[r2SCAN+rVV10 on rescaled PBEsol geometries] Co (cobalt metal) in P6₃/mmc, (21̄1̄0) slab, vicinal, unreconstructed, terrace plane: (101̄0), terrace termination: short d12, edge termination: 2nd lowest PBEsol energy, min. CN: 5 (Co) (remark: not checked against measurements; a single point with large forces left, so relaxing it would change the energy): surface energy γ = 3.3 J m-2 [observed: Co (Fm-3m): mean surface energy 2.282 J/m² (high temperature, near melting point)]
[r2SCAN on r2SCAN+rVV10 geometries] vacuum-separated Hf₀.₅Zr₀.₅O₂ (211) slab containing 5 cation planes and constructed from the antipolar orthorhombic structure (space group Pbca), 4 O replaced (2 F for each) per 90 Å² surface cell per side, layer-by-layer Hf/Zr ordering, indices of the 10.0 × 5.2 × 5.1 Å bulk cell (remark: not checked against measurements): surface energy γ (mean of both faces, relative to the crystal and free HF and H2O at 0 K) = -0.2 J m-2, energy with respect to the bulk monoclinic (P21/c) phase and isolated HF and H₂O molecules at 0 K = -27.6 meV per cation, parent-crystal ΔE vs. bulk monoclinic (P21/c) = 40.9 meV per cation, energy of the exchange reaction between the bare film and HF, evolving H₂O, per O replaced by 2 F (negative if exothermic) = -2.182 eV, magnitude of the vacuum-level step across the film = 0.07 eV
[r2SCAN+rVV10] free-standing (101) slab of tetragonal (P42/nmc) HfO₂ with 5 cation layers, top and bottom surfaces each with 4 additional O bonded as peroxide per 45 Å² in-plane cell, indices in the 3.6 × 3.6 × 5.2 Å basis (remark: not checked against measurements; it may have no barrier to the lower form; only metastable): surface energy γ (mean of both faces, relative to the crystal and free O2 at 0 K) = 2.3 J m-2, relative energy (vs. this slab's lowest-energy structure found) = 48 meV per cation, magnitude of the vacuum-level step across the film = 0.01 eV
[LDA on r2SCAN+rVV10 geometries] a free-standing (112) film of 10 cation layers cut from tetragonal (P42/nmc) ZrO2, indexed on a 3.6 × 3.6 × 5.2 Å cell, bare (remark: not checked against measurements; it may have no barrier to the lower form; only metastable): surface energy γ (mean of both faces) = 1.8 J m-2, energy difference E − Em (m: bulk monoclinic P21/c phase) = 477.9 meV per cation, magnitude of the vacuum-level step across the film = 0.00 eV